First-principles data

Formula	Symmetry	Case	Theory	Remark	Result
CGeLi2	P63/mmc	-	AM05	-	volume 13 Å³ per atom
Ba (barium metal)	Im-3m	at 3 GPa	r2SCAN	doubtful	mean density of states in a window of roughly ±0.2 eV centred on EF 1.097 states/eV per atom